DFT results

crystal	space group	case	theory	remark	highest zone-center phonon frequency [cm⁻¹]
NiAu2AgIn	P3m1, trigonal	-	r²SCAN	without LO-TO splitting	194
LaLiO2	R-3m	-	PBEsol	without LO-TO splitting	769
ScZrS	P4/nmm, tetragonal	-	SevenNet-0 (machine-learned potential)	without LO-TO splitting	271
Ge3S2Se2Te2	P3m1, trigonal	cell parameters taken from Hf3S2Se2Te2	r²SCAN+rVV10	without LO-TO splitting	310